wurtzite beryllium oxide, Cl interstitial, chemical potentials referenced to the elemental phases / r²SCAN with HSE06 band edges (remark: a lower state may be missing; the guest may have taken a host atom's site; not checked against measurements) / formation energy ΔEf with the Fermi level at the center of the bandgap 9.84 eV / favoured charge state with the Fermi energy at the middle of the band gap 1 e
bare W(110) surface, tris(dimethylamino)silane adsorbed on a full inhibitor layer of (dimethylamino)trimethylsilane (bound by SiMe3(NMe2) → SiC5H14N* + ½ H2; 2.0 per nm²), less one molecule per cell,, surface cell area 1.48 nm² / transition-state theory on r²SCAN+rVV10 (remark: not checked against measurements; with estimated vibrations) / molecular desorption activation energy from the local Arrhenius slope at 250 °C 1.35 eV / log10 of the prefactor of molecular desorption in s⁻¹ at 250 °C 21.1 / log10(k_des/s⁻¹) for molecular desorption at 150 °C 5.0 / log10(k_des/s⁻¹) for molecular desorption at 250 °C 8.1 / log10(k_des/s⁻¹) for molecular desorption at 350 °C 10.2
hydrogen-terminated Ge(111) surface, reaction Ge2H6(g) + H* → GeH3* + GeH4(g) (exchange with a surface group; the molecule's Ge atom gives one of its own H atoms to the leaving group, and takes the surface's) at a surface Ge atom, 1.25 nm² supercell / RPBE//r²SCAN+rVV10 (remark: not checked against measurements; the saddle covers only part of the step) / barrier height referenced to the adsorbed state 1.41 eV / ETS relative to separated reactants 1.58 eV / reverse barrier height with respect to the products in their adsorbed state 1.54 eV / energetic span of the reaction path, desorption included (largest rise from any state to a later one) 1.58 eV
Ni(111) with adsorbed SiH2CH3 / optB88-vdW//rev-vdW-DF2 (remark: the same calculation in rev-vdW-DF2 missed its lab check) / formation energy w.r.t. CH4(g) + SiH4(g) + H2(g) -1.43 eV
an N vacancy with added O near the interface of SiO2 on the polar faces of GaN, 1.3 Å into the GaN from interface 1, the Ga face, (0001), of GaN against SiO2 / HSE06 (remark: one site in one model; the defect moves or rebonds away from this site; includes a wider rearrangement of the stack; its rebonding leaves an atom further out short of a bond; not checked against measurements) / ΔE(passivation) with O2 molecules as the source or sink of atoms, for εF at midgap in GaN (negative values exothermic) -3.87 eV / passivation reaction energy (negative if exothermic) from H2O, releasing H2 (Fermi level at mid-gap of GaN) -1.25 eV
Mo-site P at the symmetric tilt grain boundary with (112) boundary plane and [1-10] tilt axis in C11b MoSi2, areal solute density 1/0.82 nm⁻² / r2SCAN (remark: not checked against measurements) / free-surface minus interface segregation energy per solute atom (Rice-Wang, negative = embrittling), with the most stable site on either fracture surface -2.04 eV / ΔW_sep (solute at its lowest-energy fracture-surface site) -0.40 J m-2 / E(solute at its most stable site on either fracture surface) − E(solute substituted in bulk MoSi2) -4.67 eV
pristine Ir(111), surface Ir atom (bonded to H and 9 Ir, and to Si of the adsorbate; 0.2 Å above the adsorbate-free surface's top heavy atom; one of 3 alike) beside reacted SiH4 (split into SiH (on Ir) and 3 × H (on Ir)), adsorbed at an areal density of 0.98/nm² / r²SCAN ΔSCF on r²SCAN+rVV10 geometries (remark: its lab check passed, but had no case like this; other products may be lower) / Ir 4f7/2 binding energy (referenced to the Fermi level, calibrated to one measured line) 60.79 eV / ΔBE(Ir 4f7/2) vs. the substrate peak -0.02 eV / Ir 4f7/2 core-level shift excluding final-state screening, relative to the same line of the substrate -0.29 eV / Ir 4f7/2 final-state shift vs. the substrate line 0.27 eV
MoF6 adsorbed at the bare (-111) face of monoclinic HfO2, coverage 0.76 per nm², reacted: split into MoF5 (on Hf and O) and F (on Hf), 1 Mo-F bond opened / ωB97M-V//r²SCAN+rVV10 (remark: not checked against measurements; other products may be lower) / reactive adsorption energy relative to the gas-phase molecule (negative = exothermic) -3.44 eV
aluminum nitride (AlN), C replacing Al, charge -2, spin 1/2, about Cs symmetry, nucleus: Al with 4 N at 1.89 to 1.98 Å and 1 C at 2.13 Å, 2.13 Å from the atom with the most spin, mean of 2 alike / HSE06 (remark: this charge is never the stable one) / e²qQ/h of ²⁷Al -2.60 MHz / asymmetry parameter η 0.67 / ∫(ρ↑ − ρ↓) dV over the atom's Voronoi cell 0.013 electrons / integrated s spin density inside the atomic PAW sphere -0.001 electrons / atomic p spin population ρp (PAW sphere) 0.003 electrons / Nd↑ − Nd↓ in the atom's PAW sphere 0.005 electrons
zinc-blende cadmium sulfide [F-43m], H interstitial, chemical potentials referenced to the elemental phases / HSE06 (remark: not checked against measurements) / formation energy ΔEf with the Fermi level at the center of the bandgap 0.43 eV / favoured charge state with the Fermi energy at the middle of the band gap 1 e / defect formation energy at the valence band maximum (q = +1) -0.62 eV
third transition state in the aqueous cleavage of the Si-N bond of Si(NH2)F2-N(SiH3)2 (a cluster model of silicon nitride) by water, 3 further explicit waters, in pure water, associative path; at this point: Si-O forms / B3LYP-D4/C-PCM / Si(central)–N(leaving) bond length 1.745 Å / modulus of the imaginary frequency ωi 59 cm⁻¹ / r(Si–O, forming) 2.978 Å / angle between the forming bond and the leaving-group bond 174 degrees
tetragonal niobium trialuminide (Al3Nb) [I4/mmm], off-stoichiometric, +0.2 at.% Nb, Strukturbericht D0_22 / r²SCAN + dilute-defect thermodynamics (remark: this method missed its lab check on diffusion in compounds) / Q_eff(V_Al, ⟂ c, 300 °C) = E_f + Em 2.66 eV / Arrhenius activation energy of D⊥c for the Al antisite-vacancy pair at 300 °C, including defect formation and migration 12.76 eV / basal-plane apparent activation energy for diffusion by the Al interstitial mechanism at 300 °C, formation plus migration 5.43 eV
(-111) face of β-ZrF4, reaction ZrCl3* + F* → Zr vacancy + ZrFCl3(g) at a top Zr atom (originally bonded to 6 F), 1.80 nm² supercell / rev-vdW-DF2//r²SCAN+rVV10 (remark: not checked against measurements; a state may be metastable) / energy required for desorption of the etch product 1.42 eV
Mo(110), with half a layer of O in threefold hollows (2×1), surface Mo atom (bonded to 2 O and 10 Mo, and to Cl of the adsorbate; 1.2 Å below the adsorbate-free surface's top heavy atom) beside intact adsorbed HfCl4, coverage 0.89 per nm² / r²SCAN+rVV10 (remark: at best metastable, as a reacted form is lower) / smallest bond length d(Mo–O) 2.05 Å / longest Mo–O bond length 2.14 Å / min. Mo-Mo bond distance 2.57 Å / maximum bond distance r_max(Mo–Mo) 3.20 Å / distance from surface Mo to the bonded Cl atom of the adsorbate 2.89 Å
wurtzite Al0.75Sc0.25N with Be on 18.8% of the cation sites and compensating vacancies on 6.25% of the N sites, stress-free, one Al27Sc12Be9N45 SQS, homogeneous ferroelectric reversal along the path through the layered-hexagonal nonpolar reference / r²SCAN+rVV10 (remark: not checked against measurements) / energy barrier to polarisation reversal, ΔEb 90.9 meV per formula unit / energy of the switched state relative to the initial state, with the dopant sites unchanged 7.1 meV per formula unit / Ps = ΔP/2 along the c axis 91.0 μC cm⁻²
ligand-exchange pathway from SiCl(CH3)3 + Si2H6 to SiH(CH3)3 + SiH3SiH2Cl in the gas phase / ωB97M-V//ωB97X-D3(BJ) (remark: not checked against measurements) / enthalpy change of the reaction at 298 K 30.1 kJ/mol / Gibbs free energy of reaction at 100 °C and 1 bar 24.1 kJ/mol / Gibbs free energy of reaction at 200 °C and 1 bar 22.7 kJ/mol / Gibbs free energy of reaction at 300 °C and 1 bar 21.5 kJ/mol / Gibbs free energy of reaction at 400 °C and 1 bar 20.3 kJ/mol
P21/c monoclinic phase of Hf0.5Zr0.5O2 with B dopants at 6.25% of cation sites and charge-neutralizing O vacancies at 1.56% of sites, fully relaxed Hf15Zr15B2O63 supercell, one special quasi-random structure / HSE06 (remark: not checked against measurements) / pseudocubic short-axis length 5.133 Å / intermediate pseudo-cubic cell parameter 5.162 Å / length of the longest pseudocubic cell edge 5.323 Å
Si2H6 adsorbed on Si-terminated TaSi2(10-12) precovered with 6.5 I per nm², supercell area of 1.53 nm² / rev-vdW-DF2 (remark: this method missed its lab check on clean surfaces; the surface itself rearranges; an adsorbed state may be short-lived; an adsorbate has partly split; it may split as it lands; the search may have missed a lower arrangement of the layer; it binds differently on the clean surface) / change in E_ads with respect to the pristine surface (positive = less strongly bound) 1.06 eV
amorphous solid Sc80Al20, amorphized by a melt-quench cycle / PBEsol (remark: a learned potential made the glass) / representative Al-to-nearest-Al distance 2.82 Å / typical distance from Al to its nearest Sc neighbor 2.83 Å / representative Sc-to-nearest-Sc distance 2.99 Å
amorphous SiO2 with one OH group per six Si atoms (Si36O75H6 model), one He atom, bottleneck of one cell, ring = 7 Si + 7 O, d(bottleneck center–nearest atom) = 2.19 Å in the unperturbed host, guest–host d_min = 2.42 Å for He···O / transition-state theory on r²SCAN+rVV10 (remark: not checked against measurements; the glass is a bond-switching model; uncertain by an order of magnitude or more; a real film may be far more permeable) / log10 permeability coefficient (mol m⁻¹ s⁻¹ Pa⁻¹) for that cell at 25 °C, dilute gas -16.1 / log10 permeability coefficient (mol m⁻¹ s⁻¹ Pa⁻¹) for that cell at 200 °C, dilute gas -15.0 / log10 permeability coefficient (mol m⁻¹ s⁻¹ Pa⁻¹) for that cell at 400 °C, dilute gas -14.3
O/TiN(111) (1 ML in bulk-continuation N sites, 1/3 of the O present as OH), F atom (bonded to Ti of the surface; one of 2 alike) of reacted XeF2 (split into Xe (with no bond to the surface) and 2 × F (on Ti)), adsorbed at an areal density of 1.08/nm² / PBEsol ΔSCF on r²SCAN+rVV10 geometries (remark: its lab check passed, but had no case like this; an idealized termination; other products may be lower) / F 1s binding energy (referenced to the Fermi level, calibrated to one measured line) 684.70 eV
Ni on Rh(111) in pseudomorphic registry, 3 atomic layers / r²SCAN+rVV10 (remark: the slab's magnetism may be an artefact) / E_vac − EF 4.47 eV / nearest-neighbor distance from the first layer to substrate Rh 2.57 Å / first-layer Bader charge per atom 0.08 e / magnitude of the Hirshfeld spin population N↑ − N↓ per atom in the top layer 0.89 Bohr magnetons / surface d-band center vs. EF, top layer -1.65 eV
bare RuAl(110), B atom (bonded to 3 F, and to 2 Ru of the surface) of intact adsorbed BF3, coverage 1.00 per nm² / r²SCAN ΔSCF on r²SCAN+rVV10 geometries (remark: not checked against measurements) / ΔBE(B 1s) vs. B bonded to 3 F in gas-phase BF3, after adding the work function Φ of the adsorbate-free surface -5.38 eV / initial-state B 1s binding energy shift (vs. B bound to 3 F in gaseous BF3, work function of the adsorbate-free surface added) -0.42 eV / screening contribution ΔE_scr to the B 1s XPS shift from B with 3 F nearest neighbours in BF3 vapour, after adding the surface's pre-adsorption work function -4.96 eV
hydrogen interstitial close to the amorphous HfO2/amorphous In3GaZn2O8 interface, z = 7.0 Å into a-In3GaZn2O8 (z = 0 at interface 2), nearest bonded atoms 1 O at q = +1 and 2 In at q = -1 / HISS (remark: one site in one model; one charge is only metastable; the glass itself may hold the carrier; its depth differs with its charge; the same calculation in HSE06 missed its lab check) / ε(+1/-1) − E_VBM, a-In3GaZn2O8 3.68 eV